Calculated properties

Within SevenNet-l3i5 (machine-learned potential), trigonal Sc<sub>2</sub>Zn<sub>2</sub>O<sub>5</sub> (space group No. 164) is found to have a G<sub>Hill</sub> of 26.44 GPa, an E<sub>VRH</sub> of 71.35 GPa, a c<sub>11</sub> of 222.0 GPa, a c<sub>12</sub> of 128.7 GPa, a c<sub>13</sub> of 21.57 GPa and a c<sub>33</sub> of 75.56 GPa. Within DD-RSH-CAM, a neutral Sc-on-Y antisite (site 3 of 3) in Y6ScAlN8 (space group R-3m) (48-atom cell) is found to have a computed largest E<sub>g</sub> near the Fermi energy of 1.272 eV and a computed gap between the highest occupied and lowest unoccupied levels of 1.272 eV. Within HISS, a Pd-for-Ag substitution in tetragonal BaAgIn<sub>6</sub> (space group No. 123) (sublattice concentration 1/4) is found to have an electronic DOS in a window of about ±0.4 eV centered on the Fermi energy of 0.287 states/eV per atom. Within r2SCAN+rVV10, Mo2WPt6Ni3 (space group Cmmm) is found to have a heat of formation of -0.2 eV atom⁻¹.